Calculated properties

V_O near the interface of SiO2 on Si0.75Ge0.25(001), Si0.75Ge0.25 lattice-matched in plane to Si, 2.0 Å into the amorphous SiO2 from interface 1, total charge 0, reaction: Si-Si + HCl → Si-Cl + H-Si by r²SCAN+rVV10 + transition-state theory with a kT/h prefactor (remark: one path at one site in one model; may include a change elsewhere in the stack; not checked against measurements) → log10 of the zero-point-energy-corrected forward reaction frequency in Hz (s⁻¹) at 125 °C 2.2, log10 of the zero-point-energy-corrected forward reaction frequency in Hz (s⁻¹) at 400 °C 6.8, zero-point-corrected log10 of the reverse reaction rate in s⁻¹ at 125 °C -13.8, zero-point-corrected log10 of the reverse reaction rate in s⁻¹ at 400 °C -2.7
Nb [Im-3m], free-standing 0.46 nm diameter [100] nanowire, 3 atoms per repeat by PBEsol + non-self-consistent spin-orbit coupling on rescaled r²SCAN geometries (remark: functionals differ widely on its moments) → Fermi-level DOS per atom 1.29 states/(eV atom)
one F atom on free-standing graphene with a Stone-Wales defect by r²SCAN+rVV10 (remark: barely checked against measurements) → energy released on binding the free atom at its most stable site 2.48 eV, energy relative to ½ F2, at its deepest site -1.64 eV, energy relative to an adatom on the pristine sheet, at its deepest site -0.97 eV
atomic F adsorbed on Si-terminated PtSi(011) (axes b < a < c) precovered with 12.7 Pt per nm², 1.58 nm² cell by RPBE//rev-vdW-DF2 (remark: the same calculation in rev-vdW-DF2 missed its lab check on clean surfaces; the surface itself rearranges; the layer has a lower arrangement that the search missed; the layer is metastable) → adsorption energy E_ads (negative = bound) -4.74 eV
bare monoclinic ZrO2(001), ordered monolayer of C6H6O (R-OH → RO* + H*, R = phenyl, H* on a surface anion) by BEEF-vdW on rev-vdW-DF2 geometries (remark: not checked against measurements; the surface may rebuild to a lower form; a small difference, which magnifies errors) → differential reaction energy per molecule from 2.48 to 3.73 molecules/nm² (negative = favorable) -1.3 eV
polar orthorhombic (Pca21) HfO2 with Mg on 6.25% of the cation sites and compensating vacancies on 3.12% of the O sites, (001) film at -2% biaxial strain, one quasi-random Hf30Mg2O62 cell by r²SCAN+rVV10 → effective coordination number of Mg 5.3, mean interatomic distance from Mg to its bonded neighbors 2.055 angstrom, effective coordination number of Hf 6.7, mean interatomic distance from Hf to its bonded neighbors 2.110 angstrom, effective coordination number of O 3.4, mean interatomic distance from O to its bonded neighbors 2.106 angstrom
anatase titanium dioxide, Ti vacancy (VTi), total magnetic moment 1 μB for q = -3 and 0 μB for q = -4 by hybrid DFT (HSE06) (remark: one charge is never the lowest (negative U); the host also self-traps holes; such energies were too low in their lab check) → vertical optical ionization energy, hole to the valence band, initial charge state -3 2.79 eV
SiH3CH3* → SiH2CH3* + H* on W-precovered, Si-terminated tetragonal WSi2(112) (18.5 W/nm²), 1.24 nm² surface supercell by harmonic transition-state theory on RPBE//rev-vdW-DF2 (remark: an adsorbed state may be short-lived; it may split as it lands; the barrier may be far too high, as the path may not begin at the reactant's lowest pose; the layer is metastable; the barrier may be far too high, as the top wasn't joined to the reactant; no saddle, as the path falls straight to the products) → log10 of the forward rate coefficient in s⁻¹ at 200 °C 6.7, log10 of the forward rate coefficient in s⁻¹ at 300 °C 7.7, log10 of the forward rate coefficient in s⁻¹ at 400 °C 8.5
gaseous InMe(nBu), name: butyl(methyl)indium by binary-encounter-Bethe (BEB) theory on Hartree-Fock orbitals with an ωB97M-V threshold (remark: this method missed its lab check) → maximum of the total ionization cross section σ_ion(E) for electron collisions 18.3 Å²
Si(100)-(2×1), with one Br on each dimer atom, one impact of a neutral 25 eV Br atom, incident along the normal, aimed at a point 0.1 Å from the highest Si atom, on a line that passes 0.77 Å from Br 2.1 Å above the top and 0.10 Å from Si at the top, slab at 0 K by DFT (r2SCAN) (remark: not checked against measurements; one trajectory, not a mean) → residual energy change of the relaxed slab with the Br and everything it emitted, at rest, versus the pristine slab and the isolated projectile 4.45 eV
wurtzite beryllium oxide [P63mc, #186], S incorporated on the O sublattice (SO) by r²SCAN with HSE06 band edges (remark: the host's gap may be too narrow) → (+/0) CTL above the VBM 1.79 eV, (+/0) CTL below the CBM 7.77 eV
hydroxylated (0001) face of La2O3 in the hexagonal phase with an areal density of 10.0 OH per nm², band of the bend of OH bonded to three La (mixed with the antisymmetric La-O stretch of O bonded to Hf and three La; skeletal bend at La bonded to eight O; the 4th highest in wavenumber of 4 such; one mode per cell) at the reacting site before the step O-H* + O-HfCl3* → (O)2HfCl2* + HCl (earlier: HfCl4 binds at O-H and loses Cl as HCl), 1.2 nm² supercell by r²SCAN+rVV10 (remark: such values missed their lab check in r2SCAN+rVV10; one of several forms of this termination; less sure, as it couples to atoms that were held) → harmonic wavenumber 423 cm-1
MoF5* + H* → MoF4* + HF* on Mo/Si-terminated tetragonal MoSi2(110) by optB88-vdW//rev-vdW-DF2 (remark: this method puts whole depositions too far uphill) → reaction energy at infinite separation of the adsorbed species 0.37 eV
hydroxylated (-111) surface of monoclinic HfO2 with 2.3 terminal OH/nm² and 2.3 bridging OH/nm², band of the bend of OH bonded to two Hf (the 3rd highest in wavenumber of 4 such; one mode per cell) at the reacting site after the step O-H* + SiCl4 → O-SiCl3* + HCl, 1.3 nm² supercell by r²SCAN+rVV10 (remark: not checked against measurements; the product may have lower forms; less sure, as it couples to atoms that were held) → absolute IR intensity A per cell (E-field perpendicular to the surface) 14 km/mol
wurtzite gallium nitride, defect pair of Mn incorporated on the Ga sublattice and As incorporated on the N sublattice (MnGa–AsN), charge -1, spin 5/2, about C3v symmetry, nucleus: N with 4 Ga at 1.96 to 1.99 Å, 2.68 Å from the atom with the most spin by hybrid DFT (HSE06) → p-projected spin magnetization within the atom's PAW sphere 0.022 electrons
(001)-oriented monoclinic HfO2 between (001)-oriented TaN electrodes, Cl on O's site (2.2 Å into the monoclinic HfO2(001) from the electrode's outer plane; nearest its centre are Cl at 0.0 Å, Ta at 2.5 Å and Hf at 2.5 Å) in a stack by PBEsol on r²SCAN geometries (remark: atoms' shifts narrowly missed their lab check; one small model of the interface; the stack has a lower, rebuilt form) → change in initial-state Ta 4f binding energy caused by the defect at one atom 2.5 Å from its centre -0.12 eV, change in initial-state Hf 4f binding energy caused by the defect at one atom 2.5 Å from its centre 0.16 eV, change in initial-state Hf 4f binding energy caused by the defect at one atom 2.6 Å from its centre 0.06 eV, change in initial-state O 1s binding energy caused by the defect at one atom 2.7 Å from its centre 0.15 eV, change in initial-state N 1s binding energy caused by the defect at one atom 2.8 Å from its centre -0.05 eV, change in initial-state O 1s binding energy caused by the defect at one atom 2.8 Å from its centre -0.14 eV
the reaction SiH4* → SiH3* + H* on Si-terminated NiSi2(111) precovered with 1.7 PF3 per nm², 1.15 nm² cell by RPBE//rev-vdW-DF2 (remark: an adsorbed state may be short-lived) → reverse barrier referenced to the products adsorbed separately 1.58 eV
pristine (110) face of RuO2, ordered monolayer of the sulfonic acid C12H26O3S (R-SO3H → RSO3* + H*, R = dodecyl, H* on a surface anion), Γ = 5.1 molecules nm⁻², 2/cell by r²SCAN+rVV10 on rev-vdW-DF2 geometries (remark: not checked against measurements; r2SCAN+rVV10's magnetism here may be an artefact; not every molecule is bonded to the surface; protons moved, so the layer isn't quite the equation's product; without spin, though the layer may be magnetic) → reaction energy per molecule relative to the uncoated surface and gas-phase molecules (negative = favorable) -3.09 eV
SiH3 coadsorbed with acac on Mo(110) (acac preadsorbed at 1.7 nm⁻²), 1.75 nm² cell, acac: acetylacetonate by rev-vdW-DF2 (remark: an adsorbed state may be short-lived; the search may have missed a lower arrangement of the layer) → shortest interfacial Si–Mo bond, adsorbate Si to surface Mo 2.50 angstrom, shortest interfacial H–Mo bond, adsorbate H to surface Mo 1.86 angstrom, longest Si-H bond length in the adsorbate 1.73 angstrom
an O vacancy with added 2 H near the interface of amorphous SiO2 on amorphous InGaZnO4 (model 2), 5.7 Å into the amorphous SiO2 from interface 2 by hybrid DFT (HSE06) (remark: one site in one model; includes a wider rearrangement of the stack; the passivant doesn't stay bonded at the defect; an unsure charge correction; its depth differs with its charge; not checked against measurements) → dissociation energy into 2 separate interstitial H atoms 5.0 Å into amorphous SiO2 (positive if bound), Fermi level at the valence band maximum of amorphous InGaZnO4 -0.42 eV, dissociation energy into 2 separate interstitial H atoms 5.0 Å into amorphous SiO2 (positive if bound), Fermi level at midgap in amorphous InGaZnO4 -0.42 eV
rhombohedral yttrium oxyfluoride, Si incorporated on the O sublattice (SiO) by hybrid DFT (HSE06) (remark: this charge state isn't settled) → distance of the Si atom from the lattice site, charge +2 2.00 angstrom
Nb_6 cluster on low-cristobalite SiO2(101) with 4.9 single silanol groups per square nanometre, most stable cluster geometry obtained, surface reaction not included by rev-vdW-DF2 (remark: the same calculation in r2SCAN+rVV10 missed its lab check; rests on an intact structure that is metastable against reacting with the surface) → energy released per atom when isolated adatoms aggregate into the cluster (positive if exothermic) 3.76 eV, formation energy per metal atom (reference: bulk metal) 2.55 eV, fragmentation energy, N → 4 + 2 atoms, both fragments adsorbed 5.40 eV, fragmentation energy, N → 3 + 3 atoms, both fragments adsorbed 5.43 eV
the reaction IrO(MeCp)* → Ir(MeCp)* + O* on Ir(211) by harmonic transition-state theory on optB88-vdW//rev-vdW-DF2 (remark: the same calculation in rev-vdW-DF2 missed its lab check on barriers; an adsorbate's ring lies on the surface, and has nearly left its metal) → log10 of the forward rate coefficient in s⁻¹ at 200 °C 9.2, log10 of the forward rate coefficient in s⁻¹ at 300 °C 9.9, log10 of the forward rate coefficient in s⁻¹ at 400 °C 10.3
reaction Co(acac)3* → Co(CH3C(O)CHC(CH2)O)(acac)2* + H* on Si-terminated CoSi2(111) precovered with 2.0 acac per nm², 1.49 nm² cell, acac: acetylacetonate by r²SCAN+rVV10//rev-vdW-DF2 (remark: the same calculation in rev-vdW-DF2 missed its lab check on clean surfaces' barriers; it binds differently on the clean surface) → ΔΔE_TS (covered − clean, each vs. gas phase) 0.65 eV